Simulation summary

At the HSE06 level, PtNiGe2Si2 [R-3m] shows a volume per atom of 15.6 Å³/atom.
At the HSE06 level, AgInGa4S4Se4 [P-42m] (+1.5% [110]/[001] shear strain) shows an average nearest-neighbor distance ⟨d_NN⟩ of 2.400 Å, a minimum first-shell distance around In of 2.474 Å and a longest In bond length in the first coordination shell of 2.479 Å.
According to MACE-MPA-0 (machine-learned potential), intermetallic NbW3 [P4/mmm] has a bulk modulus of 322 GPa.
At the SOGGA11 level, intermetallic LaAuGa6 [P4/mmm] shows a N(E) within ~0.2 eV of E_F of 0.283 states/eV per atom.
At the SevenNet-l3i5 (machine-learned potential) level, SnGe4Se4Te [R3m] shows a lowest zone-center optical phonon frequency (negative if imaginary) of 28.05 cm^-1.
At the SCAN level, intermetallic NbPtAl2 [P4/mmm] (under uniaxial strain of +0.75% in the [001] direction) (remark: doubtful: it relaxed to a cell whose proportions differ from the given one's by over 8%) shows a N(E) within ~0.2 eV of E_F of 0.417 states/eV per atom, a mean Fermi speed of 5.440 10⁵ m/s, an E_strained − E_unstrained of 0.424 meV atom⁻¹ and a uniaxial stress (tension positive) of 0.873 GPa.
According to RS-DDH, SrAlInSnO6 [R3] (-2% biaxial strain in the (11-20) plane) has a calculated E_gap of 5.81 eV.
At the PBEsol level, MgGa2HfO6 (magnesium gallium hafnium oxide) [R3] (under uniaxial strain of +1.2% in the [11-20] direction) shows a volume per atom of 10.6 Å³/atom.
At the PET-OMAD-S (machine-learned potential) level, ordered In0.2Al0.8Sb0.6As0.4 [I-4m2] shows a volume per atom of 27.6 Å³/atom.
At the RPA@r2SCAN level, A15 Nb3Ir shows an enthalpy of formation of -0.45 eV atom⁻¹.
According to optB88-vdW, intermetallic ScPtAgIn [F-43m] has a N(E) within ~0.2 eV of E_F of 0.549 states/eV per atom and a mean Fermi speed of 5.482 10⁵ m/s.
At the PBEsol level, InAlBSb3 [Pmn2_1] shows a volume per atom of 26.4 Å³/atom.